Calculated properties

| compound | space group | functional | energy of mixing from InGaBP3 and InAlBP3 in the Cm structure [meV/atom] |
|---|---|---|---|
| In2AlGaB2P6 | P1 | RPA@r2SCAN | 5.104 |